First-principles data

amorphous multicomponent oxide with In, Ga and Zn cations in a mole ratio of 3:2:1, O atom (neighbours In at 2.02 Å (which has 4 O), In at 2.09 Å (5 O), In at 2.16 Å (5 O); 2.61 Å from the defect) at an O vacancy (charge 0; the missing O was bonded to 1 In, 1 Ga and 1 Zn; nearest metals Zn at 1.6 Å, Ga at 1.6 Å, In at 2.2 Å, Ga at 3.2 Å and Ga at 3.7 Å) by HSE06 on r2SCAN geometries (remark: such values missed their lab check; a learned potential made the glass) => quadrupole coupling C_Q of ¹⁷O 5.23 MHz, field-gradient asymmetry η 0.41
wurtzite GaN, interstitial F atom neighboring an interstitial F atom, charge -2, Cs symmetry, further mode above the host's phonon bands: the 4th highest of 4, largest on an N with 4 Ga as neighbours by DFT (r2SCAN) => harmonic wavenumber 767 cm-1
reaction 3 HfSi(s) + SiH3CH3(g) → 2 HfSi2(s) + HfC(s) + 3 H2(g) by rev-vdW-DF2 (remark: not checked against measurements) => electronic reaction energy -0.06 eV, reaction free energy with each gas at 1 bar (200 °C) -1.36 eV, reaction free energy with each gas at 1 bar (300 °C) -1.55 eV, reaction free energy with each gas at 1 bar (400 °C) -1.76 eV
hydroxyl-covered monoclinic ZrO₂(1̄11) with a bridging OH density of 4.5 × 10¹⁴ cm⁻², surface Zr atom (bonded to 6 O, and to C of the adsorbate; 1.8 Å below the adsorbate-free surface's top heavy atom) beside intact adsorbed AlEt3, adsorbed at an areal density of 0.75/nm² by HSE06 ΔSCF on r2SCAN+rVV10 geometries (remark: its lab check passed, but had no case like this; its calibration, in a metal, may not carry over; a bond of the surface opens; less sure, as electrons probably drifted into a level that the hole pulls down; less sure for a transition metal in a compound) => core-level Zr 3d5/2 binding energy (from the vacuum level of the adsorbate-free surface, calibrated to one measured line) 186.19 eV
h-BN (space group P63/mmc), Al on B's site next to N on B's site, at the measured lattice, charge +1, spin 1/2, about C1 symmetry, nucleus: N with 3 B at 1.42 to 1.45 Å, 2.89 Å from the atom with the most spin by hybrid DFT (HSE06) => principal ¹⁴N hyperfine value (smallest in size) -0.23 MHz, principal ¹⁴N hyperfine value (middle in size) -0.61 MHz, principal ¹⁴N hyperfine value (largest in size) 4.43 MHz, core-polarization part of the isotropic ¹⁴N hyperfine coupling -1.71 MHz
CH2C(C)CH adsorbed on Al-terminated D023-ZrAl3(110) by rev-vdW-DF2 => net Bader charge on the adsorbate -3.48 e, work function change on adsorption (one adsorbate per 1.47 nm²) -0.10 eV, highest harmonic wavenumber of the adsorbate 3019 cm-1
O_i near the SiO₂/4H-SiC(112̄0) interface, d = 1.0 Å from interface 2 into a-SiO₂, bonding: 2 Si (q = +2), 2 Si (q = -2) by DFT (r2SCAN) (remark: one site in one model; its rebonding leaves an atom further out short of a bond; the same calculation in HSE06 missed its lab check) => transition level above valence band of 4H-SiC (0/-2) 1.96 eV
amorphous gallium-zinc oxide (5:1 Ga:Zn), Ga atom (bonded to 4 O; 2.33 Å from the defect) at an O vacancy holding one H (charge +1; as H on metal; the missing O was bonded to 2 Ga and 1 Zn; nearest metals Ga at 1.7 Å, Zn at 2.0 Å, Ga at 2.5 Å, Ga at 2.8 Å and Ga at 3.2 Å) by LAK on r2SCAN geometries (remark: such values missed their lab check; a learned potential made the glass) => quadrupole coupling C_Q of ⁷¹Ga 26.3 MHz
clean Rh(111), C atom (in CO; bonded to O, and to 3 Rh of the surface; one of 2 alike) of the adsorbed product of the step Co(C5H5)(CO)* → Co(C5H5)* + CO* (earlier: CoCp(CO)2 dissociates at its bond to CO), adsorbed at an areal density of 1.01/nm² by r2SCAN+rVV10 (remark: may be in another magnetic state; the product may have lower forms) => bond length C-O 1.19 Å, shortest bond length C-Rh (to the surface) 2.06 Å, longest bond length C-Rh (to the surface) 2.07 Å, height above the adsorbate-free surface's top heavy atom 1.4 Å
5-fold site on the GaF₃(011̄2) surface, reaction Ga(py)* + 3 F* → Ga vacancy + GaF3(py)(g) (py = pyridine) at a top Ga atom (originally bonded to 5 F), 2.01 nm² supercell by RPBE//r2SCAN+rVV10 (remark: not checked against measurements) => desorption energy of the etch product 1.97 eV
interstitial H near the monoclinic ZrO₂(001)/amorphous SiO₂ interface, depth of 6.8 Å in amorphous SiO₂ from interface 2, 1 O neighbor(s) in charge state +1, 1 Si neighbor(s) in charge state -1 by HISS (remark: one site in one model; its depth differs with its charge; the same calculation in HSE06 missed its lab check) => transition level above valence band of monoclinic ZrO2 (+1/-1) 5.00 eV
GaAl3P4 (space group P-43m), interstitial Ag, an ordered alloy, with the pure elements as reservoirs by hybrid DFT (HSE06) (remark: a lower state may be missing; not checked against measurements) => formation energy with Fermi level in mid gap 2.08 eV, most stable charge with Fermi level in mid gap 1 e, formation energy with Fermi level at valence band top (charge +1) 0.92 eV, formation energy with Fermi level at valence band top (charge -1) 4.95 eV
gaseous SnH2(thf), name: dihydrido(tetrahydrofuran)tin by G0W0@ωB97X-D3(BJ)//ωB97X-D3(BJ) (remark: not checked against measurements) => binding energy of occupied level 14 (counted from the highest, with levels of like energy grouped) 20.8 eV, binding energy of occupied level 15 (counted from the highest, with levels of like energy grouped) 24.5 eV, binding energy of occupied level 16 (counted from the highest, with levels of like energy grouped) 25.6 eV, binding energy of occupied level 17 (counted from the highest, with levels of like energy grouped) 32.9 eV
H/Ru(0001) (1 ML, fcc hollow), C atom (bonded to 2 H, N and C; one of 4 alike) of intact adsorbed SiH2(NEt2)2, adsorbed at an areal density of 0.63/nm² by RPBE ΔSCF on r2SCAN+rVV10 geometries (remark: its lab check passed, but had no case like this; at best metastable, as a reacted form is lower) => core-level C 1s binding energy (from the Fermi level, calibrated to one measured line) 285.47 eV
m-Hf₀.₅Zr₀.₅O₂ (1̄11) slab in vacuum (P21/c, 6 cation layers), Hf and Zr in alternating planes, unpassivated surfaces, 2 Dy replacing Hf and 1 O vacancy per 44-Å² cell, dopants centrally placed by r2SCAN+rVV10 (remark: not checked against measurements; the k-mesh can miss a band edge; 4f levels left out) => ionisation energy (face with the higher vacuum level) 6.84 eV, ionisation energy (face with the lower vacuum level) 6.67 eV, electron affinity (face with the higher vacuum level) 3.20 eV, electron affinity (face with the lower vacuum level) 3.02 eV, computed band gap (counting any surface states) 3.65 eV
Si(100)-(2×1):H,OH with one of each on every dimer and all OH along the same edge of the row, O atom (bonded to C and Ti; one of 4 alike) of intact adsorbed Ti(OMe)4, adsorbed at an areal density of 0.85/nm² by r2SCAN ΔSCF on r2SCAN+rVV10 geometries (remark: not checked against measurements; the surface is metastable, as it has a lower form; at best metastable, as a reacted form is lower) => core-level O 1s binding-energy shift (relative to O bonded to C and Ti in gaseous Ti(OMe)4) -1.21 eV, initial-state part of the O 1s shift (relative to O bonded to C and Ti in gaseous Ti(OMe)4) 0.16 eV, final-state (screening) part of the O 1s shift (relative to O bonded to C and Ti in gaseous Ti(OMe)4) -1.37 eV
amorphous multicomponent oxide with In, Ga and Zn cations in a mole ratio of 1:3:2, O atom (neighbours Zn at 1.83 Å (which has 4 O), Ga at 1.83 Å (4 O), Zn at 1.92 Å (4 O); 2.37 Å from the defect) at an O vacancy with one H 2.6 Å away (charge -1; as H on metal; the missing O was bonded to 1 Ga and 3 Zn; the metals nearest to the vacant site are Ga at 1.5 Å, Zn at 1.7 Å, Zn at 1.8 Å, Zn at 3.0 Å and Ga at 3.3 Å) by LAK on r2SCAN geometries (remark: such values missed their lab check; a learned potential made the glass; metals trap two of the electrons, and in HSE06 such forms are almost never as stable as charge +1) => quadrupole coupling C_Q of ¹⁷O 5.32 MHz, field-gradient asymmetry η 0.53
wurtzite InN (space group P6₃mc), Ti substituting for In, in the q = +1 charge state by DFT (PBEsol) (remark: from a small supercell, whose images affect the defect strongly; the host's gap nearly or wholly closes in this functional) => on-site force constant of Ti (softest direction) 21.5 eV/Å², on-site force constant of Ti (intermediate direction) 22.2 eV/Å², on-site force constant of Ti (stiffest direction) 22.2 eV/Å²
encounter complex in the gas-phase protolytic reaction of TaCl₅ with CH₃SH yielding Ta(CH₃S)Cl₄ and HCl, spin multiplicity 1 by ωB97X-D3(BJ) => Ta-Cl distance (bond that the reaction breaks) 2.33 Å, Ta-Cl Mayer bond order (bond that the reaction breaks) 1.10, H-S distance (bond that the reaction breaks) 1.34 Å, H-S Mayer bond order (bond that the reaction breaks) 0.94, Ta-S distance (bond that the reaction forms) 2.70 Å, Ta-S Mayer bond order (bond that the reaction forms) 0.51
GaInO₄Zn (space group R3m), Co substituting for In, ordered structure, charge state +1, 1 unpaired electron, free-carrier scattering neglected, defect concentration 1 × 10²⁰ cm⁻³ by r2SCAN + T-matrix and Boltzmann transport (remark: this method missed its lab check on dopants that give free carriers; the defect's scattering is probably a little low; leaves out scattering by the defect's spin or reorientation; the change in the bonds probably reaches beyond the atoms calculated; the real, disordered material conducts heat much less well) => lattice thermal conductivity at 300 K (perpendicular to c) 24.1 W/(m K), lattice thermal conductivity at 300 K (along c) 16.0 W/(m K)
amorphous multicomponent oxide with In, Ga and Zn cations in a mole ratio of 2:3:1, O atom (bonded to 1 In and 2 Ga; 2.33 Å from the defect) at interstitial H (charge -1; as a hydroxyl; nearest metals Zn at 2.3 Å, Ga at 2.5 Å, In at 2.7 Å, In at 3.0 Å and Ga at 3.1 Å) by DFT (r2SCAN) (remark: not checked against measurements; a learned potential made the glass; it may ionize in a larger cell; metals trap two of the electrons, and in HSE06 such forms are almost never as stable as charge +1; includes a lasting rearrangement of the glass; without the cell's charged background, about 0.2 eV higher per unit of positive charge; with the core hole its sign may differ) => initial-state O 1s binding-energy shift (relative to its element's mean in the defect-free film) -0.02 eV, initial-state O 1s binding-energy shift (relative to the same atom without the defect) -0.22 eV
interstitial-type O defect near the boundary of non-crystalline HfO₂ on non-crystalline Al₂O₃, a-Al₂O₃ side, 5.5 Å from interface 1, nearest neighbors 1 Al and 1 O (q = +1), 3 Al (q = -2) by hybrid DFT (HSE06) (remark: one site in one model; not converged with the cell's size; this method missed its lab check; includes rebonding) => mass-weighted displacement ΔQ between the charge states (0/-2) 15.9 amu^½ Å
shorted metal-ferroelectric-metal structure of Pca2_1 HfO₂(001) with Ti-terminated TiN(111) as top and bottom electrodes, 8 cation planes thick, rock-salt TiN strained to fit the film, abrupt single-domain model, polarization counted from cubic fluorite, with 1/2 O removed and 1/2 F added for each outermost cation at its top interface, at the top electrode by LDA on r2SCAN+rVV10 geometries (remark: the same calculation in r2SCAN+rVV10 missed its lab check; includes any change in the interface's bonding) => change in the electron barrier on polarization switching (pointing away from the electrode minus toward it) 0.28 eV
reactant complex of the gas-phase abstraction Hf(N(CH3)2)3Cp + CH3 → Hf(CH3NCH2)(N(CH3)2)2Cp + CH4, multiplicity: doublet by PBE0-D3(BJ)//ωB97X-D3(BJ) (remark: not checked against measurements) => enthalpy at 298 K relative to the separated reactants -7.9 kJ/mol
NH₃-facilitated water attack on cluster-modeled ZrO₂ (Zr(OH)₃-OZr(OH)₃) with Zr-O bond rupture in an aqueous medium, microsolvated by 3 additional H2O, c(etchant) = 1 mol/L, bond hydrolysis by ωB97M-V/SMD//B3LYP-D4 (remark: this method missed its lab check; includes the metal's uptake of water; the metal may hold too few waters; forms with a further bridge, which can be much lower, were left out) => electronic energy of the reactant complex relative to the separated reactants -175.2 kJ/mol, electronic energy of the transition state relative to the separated reactants (Zr-O breaks) -126.2 kJ/mol, electronic energy of the product complex relative to the separated reactants -127.9 kJ/mol
bare α-quartz SiO₂(0001) surface, its dangling bonds closed by Si–O–Si bridges, with HF added (3.5 per nm²), recoil ejection of SiF(OH) from the surface, whole SiF(OH) group kicked along the outward surface normal, 2 Si–O bonds to the surface, group's Si atom 2.08 Å below the topmost atom, 1.44 nm² cell, 0 K by r2SCAN+rVV10 on r2SCAN geometries (remark: not checked against measurements) => frozen-atom removal energy (to take neutral SiF(OH) far away with every atom frozen) 11.34 eV
aqueous conversion of [Hg(C10H12N2O8)(H2O)]²⁻ (distorted capped trigonal prismatic, singlet, ligand bound by 2 amine N and 4 carboxyl O) to [Hg(C10H12N2O8)]²⁻ (octahedral, singlet, ligand bound by 2 amine N and 4 carboxyl O), balanced by liquid water; ligand, in any protonation state: ethylenediaminetetraacetate by LC-ωPBE-D3(BJ)/SMD//B3LYP-D4 with no outer waters (remark: not checked against measurements) => standard Gibbs energy change at 25 °C -7.1 kJ/mol
amorphous indium-zinc oxide (5:1 In:Zn), In atom (bonded to 6 O at 2.08 to 2.31 Å), pristine, quenched model 6 by HSE06 on r2SCAN geometries (remark: such values missed their lab check, which had only other elements; a learned potential made the glass) => quadrupole coupling C_Q of ¹¹⁵In -307 MHz
amorphous SnO2, one Ne atom by PBE0-D3(BJ) on r2SCAN+rVV10 geometries (remark: not checked against measurements; a learned potential made the glass) => barrier to permeation (highest point of the easiest path through the glass, relative to the free gas, median over 5 cells) 2.82 eV, barrier to diffusion (highest point of the easiest path through the glass, relative to the lowest site, median over 5 cells) 2.23 eV
AlSc (space group Pm3̄m), isolated [100] nanowire with a diameter of 1.32 nm, made, 24 atoms per unit cell, composition Al₁₂Sc₁₂, T = 300 K, transport along the wire axis by RPBE on rescaled r2SCAN geometries (remark: not checked against measurements) => ballistic conductance (Fermi level shifted by -0.2 eV) 8.87 G₀, ballistic conductance (Fermi level shifted by -0.1 eV) 7.90 G₀, ballistic conductance (Fermi level shifted by +0.1 eV) 8.78 G₀, ballistic conductance (Fermi level shifted by +0.2 eV) 7.16 G₀
O₃W (space group P2₁/c), Ir substituting for W by DFT (r2SCAN) => distance from the Ir atom to its nearest neighbour, O (charge +3) 1.77 Å, displacement of the Ir atom from the lattice site (charge +3) 0.18 Å, distance from the Ir atom to its nearest neighbour, O (charge +2) 1.79 Å, displacement of the Ir atom from the lattice site (charge +2) 0.16 Å, distance from the Ir atom to its nearest neighbour, O (charge +1) 1.79 Å, displacement of the Ir atom from the lattice site (charge +1) 0.15 Å
breaking of the silicon-silicon bond in Si(OH)₃-SiH₂SiH₃ (a molecular model of silicon) by the F⁻ ion in water, 3 added explicit waters, c(etchant) = 1 mol/L, along the associative path by DLPNO-CCSD(T)/CBS//B3LYP-D4 plus ωB97M-V/SMD solvation (remark: this method missed its lab check; the change with temperature is unreliable) => log10 of the Eyring rate per bond in s⁻¹ (80 °C, 1 mol/L of etchant) 4.0